DFT results

[r2SCAN ΔSCF on r2SCAN+rVV10 geometries] clean (-111)-oriented monoclinic ZrO2 surface, surface O atom (bonded to 2 Zr, and to Ti of the adsorbate; level with the adsorbate-free surface's top heavy atom; one of 2 alike) beside the adsorbed product of the step TiCl3* → TiCl2* + Cl* (earlier: TiCl4 dissociates at its bond to Cl), at a coverage of 0.75/nm² (remark: its lab check passed, but had no case like this; the product may have lower forms): binding energy E_b of the oxygen 1s level with respect to the vacuum level of the surface without adsorbates (calibrated to one measured line) = 535.87 eV, O 1s BE shift from the substrate signal = 0.72 eV, initial-state contribution to the substrate-referenced oxygen 1s binding-energy shift = 0.75 eV, final-state contribution to the O 1s core-level shift relative to the substrate peak = -0.03 eV
[r2SCAN ΔSCF on r2SCAN+rVV10 geometries] SiO2(101) (α-cristobalite, single SiOH: 4.9 nm⁻²), surface O atom (bonded to H and Si, and to Ru of the adsorbate; 0.1 Å above the adsorbate-free surface's top heavy atom) beside the adsorbed product of the step O-Ru(EtCp)* + H2O + H2O → O-Ru(OH)* + EtCpH + H2O (earlier: Ru(EtCp)(dmpd) binds at O-H and loses dmpd as Hdmpd; dmpd = 2,4-dimethylpentadienyl), at a coverage of 0.61/nm² (remark: its lab check passed, but had no case like this; the product may have lower forms): binding energy E_b of the oxygen 1s level with respect to the vacuum level of the surface without adsorbates (calibrated to one measured line) = 539.22 eV, O 1s BE shift from the substrate signal = 1.25 eV, initial-state contribution to the substrate-referenced oxygen 1s binding-energy shift = 0.98 eV, final-state contribution to the O 1s core-level shift relative to the substrate peak = 0.27 eV
[HSE06 ΔSCF on r2SCAN+rVV10 geometries] clean (0001) face of Al2O3 in the alpha phase, O atom (in C11H10Co2O5; bonded to C; one of 5 alike) of the adsorbed product of the step CCTBA → CO* + C11H10Co2O5* (CCTBA dissociates at its Co-C bond), at a coverage of 0.73/nm² (remark: its lab check passed, but had no case like this; the product may have lower forms; less sure, as electrons probably drifted into a level that the hole pulls down): binding energy E_b of the oxygen 1s level with respect to the vacuum level of the surface without adsorbates (calibrated to one measured line) = 538.24 eV, O 1s BE shift from the substrate signal = 3.00 eV
[PBEsol ΔSCF on r2SCAN+rVV10 geometries] fluorinated wurtzite ZnO(10-10) with 11.9 F per nm², surface O atom (bonded to 3 Zn, and to In of the adsorbate; 1.7 Å below the adsorbate-free surface's top heavy atom) beside reacted InMe3 (split into C2H6In (on F and O) and CH3 (on Zn)), at a coverage of 0.75/nm² (remark: its lab check passed, but had no case like this; the surface is metastable, as it has a lower form; other products may be lower): binding energy E_b of the oxygen 1s level with respect to the vacuum level of the surface without adsorbates (calibrated to one measured line) = 537.08 eV, O 1s BE shift from the substrate signal = -0.11 eV
[r2SCAN ΔSCF on r2SCAN+rVV10 geometries] HfO2(001) (monoclinic, hydroxylated, bridging OH at 7.6 nm⁻²), O atom (bonded to Mo; accepting an H bond from O) of intact adsorbed MoO2Cl2, at a coverage of 0.95/nm² (remark: its lab check passed, but had no case like this): binding energy E_b of the oxygen 1s level with respect to the vacuum level of the surface without adsorbates (calibrated to one measured line) = 536.55 eV, O 1s BE shift from the substrate signal = 1.25 eV, initial-state contribution to the substrate-referenced oxygen 1s binding-energy shift = 1.56 eV, final-state contribution to the O 1s core-level shift relative to the substrate peak = -0.31 eV
[r2SCAN ΔSCF on r2SCAN+rVV10 geometries] amorphous InGaZnO4 with 6.9 OH groups/nm², O atom (in ClHInO; bonded to H and In, and to Ga of the surface; donating an H bond to O) of the adsorbed product of the step O-InCl2* + H2O → O-InCl(OH)* + HCl (earlier: InCl3 monomer binds at O-H and loses Cl as HCl), at a coverage of 0.86/nm² (remark: its lab check passed, but had no case like this; one small patch, and a learned potential made the glass; the surface is metastable, as it has a lower form; the product may have lower forms): binding energy E_b of the oxygen 1s level with respect to the vacuum level of the surface without adsorbates (calibrated to one measured line) = 535.82 eV, O 1s BE shift from the substrate signal = 1.27 eV, initial-state contribution to the substrate-referenced oxygen 1s binding-energy shift = 0.24 eV, final-state contribution to the O 1s core-level shift relative to the substrate peak = 1.03 eV
[r2SCAN ΔSCF on r2SCAN+rVV10 geometries] Si(100)-(2×1):H,OH with one of each on every dimer and all OH along the same edge of the row, surface O atom (bonded to H and Si, and to B of the adsorbate; donating an H bond to O; level with the adsorbate-free surface's top heavy atom) beside intact adsorbed BMe3, at a coverage of 0.85/nm² (remark: its lab check passed, but had no case like this; the surface is metastable, as it has a lower form): binding energy E_b of the oxygen 1s level with respect to the vacuum level of the surface without adsorbates (calibrated to one measured line) = 537.14 eV